Calculated properties

hybrid DFT (HSE06) predicts that tetragonal intermetallic Sr2Pb3 in P4/mbm (r2SCAN structure) has a ballistic conductance per unit area across the (001) plane of 0.266 ×10¹⁵ S/m², a ballistic conductance per unit area across the (100) plane of 0.345 ×10¹⁵ S/m², a ballistic conductance per unit area across the (110) plane of 0.324 ×10¹⁵ S/m², a ballistic conductance per unit area across the (101) plane of 0.345 ×10¹⁵ S/m² and a ballistic conductance per unit area across the (111) plane of 0.354 ×10¹⁵ S/m².
DFT (PBEsol) predicts that MoSn2 in P6222 (r2SCAN structure) has a ballistic conductance per unit area across the (0001) plane of 0.153 ×10¹⁵ S/m², a ballistic conductance per unit area across the (10-10) plane of 0.279 ×10¹⁵ S/m², a ballistic conductance per unit area across the (11-20) plane of 0.278 ×10¹⁵ S/m² and a ballistic conductance per unit area across the (10-11) plane of 0.274 ×10¹⁵ S/m².
LAK predicts that trigonal strontium aluminum silicide SrAl2Si2 in P-3m1 (r2SCAN structure) (remark: its Fermi surface is small, so slight doping could change this greatly) has a ballistic conductance per unit area across the (0001) plane of 0.00456 ×10¹⁵ S/m², a ballistic conductance per unit area across the (10-10) plane of 0.00824 ×10¹⁵ S/m², a ballistic conductance per unit area across the (11-20) plane of 0.00833 ×10¹⁵ S/m² and a ballistic conductance per unit area across the (10-11) plane of 0.00775 ×10¹⁵ S/m².
hybrid DFT (HSE06) gives orthorhombic scandium osmium boride Sc2Os5B4 in Pbam (r2SCAN structure, axes c < a < b) (remark: its Fermi surface is small, so slight doping could change this greatly) a ballistic conductance per unit area across the (111) plane of 0.0472 ×10¹⁵ S/m².
hybrid DFT (HSE06) predicts that orthorhombic diruthenium phosphide in Pnma (r2SCAN structure, axes b < a < c) has a ballistic conductance per unit area across the (111) plane of 0.251 ×10¹⁵ S/m².
DFT (PBEsol) gives hexagonal calcium zinc germanide CaZnGe in P6_3/mmc (r2SCAN structure) a ballistic conductance per unit area across the (0001) plane of 0.0954 ×10¹⁵ S/m², a ballistic conductance per unit area across the (10-10) plane of 0.0990 ×10¹⁵ S/m², a ballistic conductance per unit area across the (11-20) plane of 0.100 ×10¹⁵ S/m² and a ballistic conductance per unit area across the (10-11) plane of 0.101 ×10¹⁵ S/m².
LAK gives MnP-type iridium monosilicide (r2SCAN structure, axes b < a < c) (remark: the lattice has imaginary phonons at 295 K in one or more functionals) a ballistic conductance per unit area across the (111) plane of 0.567 ×10¹⁵ S/m².
DFT (r2SCAN) predicts that tetragonal intermetallic LaGa6 in P4/nbm (r2SCAN structure) has a ballistic conductance per unit area across the (001) plane of 0.171 ×10¹⁵ S/m², a ballistic conductance per unit area across the (100) plane of 0.277 ×10¹⁵ S/m², a ballistic conductance per unit area across the (110) plane of 0.308 ×10¹⁵ S/m², a ballistic conductance per unit area across the (101) plane of 0.250 ×10¹⁵ S/m² and a ballistic conductance per unit area across the (111) plane of 0.281 ×10¹⁵ S/m².
hybrid DFT (HSE06) predicts that hexagonal Ta5Ge3B in P6_3/mcm (r2SCAN structure) has a ballistic conductance per unit area across the (0001) plane of 0.544 ×10¹⁵ S/m², a ballistic conductance per unit area across the (10-10) plane of 0.407 ×10¹⁵ S/m², a ballistic conductance per unit area across the (11-20) plane of 0.414 ×10¹⁵ S/m² and a ballistic conductance per unit area across the (10-11) plane of 0.488 ×10¹⁵ S/m².
DFT (PBEsol) gives LaRh in Cmcm (r2SCAN structure, axes a < c < b) a ballistic conductance per unit area across the (001) plane of 0.328 ×10¹⁵ S/m², a ballistic conductance per unit area across the (100) plane of 0.284 ×10¹⁵ S/m², a ballistic conductance per unit area across the (010) plane of 0.209 ×10¹⁵ S/m², a ballistic conductance per unit area across the (110) plane of 0.280 ×10¹⁵ S/m², a ballistic conductance per unit area across the (101) plane of 0.302 ×10¹⁵ S/m² and a ballistic conductance per unit area across the (011) plane of 0.325 ×10¹⁵ S/m².
TASK predicts that rhombohedral lanthanum nickel silicide LaNi2Si in R-3m (remark: not checked against measurements) has a ballistic conductance per unit area across the (0001) plane of 0.327 ×10¹⁵ S/m², a ballistic conductance per unit area across the (10-10) plane of 0.723 ×10¹⁵ S/m², a ballistic conductance per unit area across the (11-20) plane of 0.709 ×10¹⁵ S/m², a ballistic conductance per unit area across the (10-11) plane of 0.719 ×10¹⁵ S/m² and an average Sharvin conductance per unit area over all plane orientations of 0.617 ×10¹⁵ S/m².
r2SCAN + spin-orbit coupling predicts that orthorhombic lutetium copper silicide Lu3Cu4Si4 in Immm (r2SCAN structure, axes a < b < c) has a ballistic conductance per unit area across the (001) plane of 0.193 ×10¹⁵ S/m², a ballistic conductance per unit area across the (100) plane of 0.325 ×10¹⁵ S/m², a ballistic conductance per unit area across the (010) plane of 0.243 ×10¹⁵ S/m², a ballistic conductance per unit area across the (110) plane of 0.323 ×10¹⁵ S/m², a ballistic conductance per unit area across the (101) plane of 0.317 ×10¹⁵ S/m² and a ballistic conductance per unit area across the (011) plane of 0.245 ×10¹⁵ S/m².
r2SCAN + spin-orbit coupling predicts that Li2PtIn in F-43m (remark: not checked against measurements) has a ballistic conductance per unit area across the (001) plane of 0.793 ×10¹⁵ S/m², a ballistic conductance per unit area across the (110) plane of 0.760 ×10¹⁵ S/m², a ballistic conductance per unit area across the (111) plane of 0.769 ×10¹⁵ S/m² and an average Sharvin conductance per unit area over all plane orientations of 0.773 ×10¹⁵ S/m².
r2SCAN + spin-orbit coupling gives mitrofanovite Pt3Te4 (r2SCAN structure) (remark: without dispersion, so weakly bound layers or chains may lie too far apart) a ballistic conductance per unit area across the (0001) plane of 0.201 ×10¹⁵ S/m², a ballistic conductance per unit area across the (10-10) plane of 0.396 ×10¹⁵ S/m², a ballistic conductance per unit area across the (11-20) plane of 0.388 ×10¹⁵ S/m² and a ballistic conductance per unit area across the (10-11) plane of 0.398 ×10¹⁵ S/m².
LAK gives orthorhombic yttrium nickel carbide YNiC2 in Amm2 (r2SCAN structure, axes a < b < c) (remark: the lattice has imaginary phonons at 295 K in one or more functionals) a ballistic conductance per unit area across the (111) plane of 0.421 ×10¹⁵ S/m².
LAK gives half-Heusler MgAuSn in F-43m (r2SCAN structure) a ballistic conductance per unit area across the (001) plane of 0.632 ×10¹⁵ S/m², a ballistic conductance per unit area across the (110) plane of 0.617 ×10¹⁵ S/m² and a ballistic conductance per unit area across the (111) plane of 0.642 ×10¹⁵ S/m².
hybrid DFT (HSE06) predicts that rhombohedral lithium barium magnesium germanide Li2BaMg2Ge2 in R-3m (r2SCAN structure) (remark: its Fermi surface is small, so slight doping could change this greatly) has a ballistic conductance per unit area across the (0001) plane of 0.00986 ×10¹⁵ S/m², a ballistic conductance per unit area across the (10-10) plane of 0.0103 ×10¹⁵ S/m², a ballistic conductance per unit area across the (11-20) plane of 0.0103 ×10¹⁵ S/m² and a ballistic conductance per unit area across the (10-11) plane of 0.0103 ×10¹⁵ S/m².
DFT (PBEsol) gives orthorhombic intermetallic Ba2Cd3Bi4 in Cmce (r2SCAN structure, axes a < c < b) (remark: without dispersion, so weakly bound layers or chains may lie too far apart) a ballistic conductance per unit area across the (111) plane of 0.251 ×10¹⁵ S/m².
LAK predicts that Li2IrGa in F-43m (r2SCAN structure) has a ballistic conductance per unit area across the (001) plane of 0.748 ×10¹⁵ S/m², a ballistic conductance per unit area across the (110) plane of 0.728 ×10¹⁵ S/m² and a ballistic conductance per unit area across the (111) plane of 0.718 ×10¹⁵ S/m².
LAK gives MoNiP2 in P63/mmc (r2SCAN structure) a ballistic conductance per unit area across the (0001) plane of 0.329 ×10¹⁵ S/m², a ballistic conductance per unit area across the (10-10) plane of 0.323 ×10¹⁵ S/m², a ballistic conductance per unit area across the (11-20) plane of 0.316 ×10¹⁵ S/m² and a ballistic conductance per unit area across the (10-11) plane of 0.328 ×10¹⁵ S/m².
hybrid DFT (HSE06) gives CrB-type strontium monogermanide (r2SCAN structure, axes c < a < b) a ballistic conductance per unit area across the (111) plane of 0.202 ×10¹⁵ S/m².
r2SCAN + spin-orbit coupling predicts that B19 MoIr in Pmma (remark: not checked against measurements) has a ballistic conductance per unit area across the (001) plane of 0.864 ×10¹⁵ S/m², a ballistic conductance per unit area across the (100) plane of 0.972 ×10¹⁵ S/m², a ballistic conductance per unit area across the (010) plane of 1.10 ×10¹⁵ S/m², a ballistic conductance per unit area across the (110) plane of 1.10 ×10¹⁵ S/m², a ballistic conductance per unit area across the (101) plane of 0.970 ×10¹⁵ S/m² and a ballistic conductance per unit area across the (011) plane of 1.06 ×10¹⁵ S/m².
DFT (PBEsol) predicts that ZrSb in P213 (r2SCAN structure) has a ballistic conductance per unit area across the (001) plane of 0.399 ×10¹⁵ S/m², a ballistic conductance per unit area across the (110) plane of 0.389 ×10¹⁵ S/m² and a ballistic conductance per unit area across the (111) plane of 0.400 ×10¹⁵ S/m².
r2SCAN + spin-orbit coupling predicts that LuRh2 Laves phase (r2SCAN structure) has a ballistic conductance per unit area across the (001) plane of 0.480 ×10¹⁵ S/m², a ballistic conductance per unit area across the (110) plane of 0.479 ×10¹⁵ S/m² and a ballistic conductance per unit area across the (111) plane of 0.466 ×10¹⁵ S/m².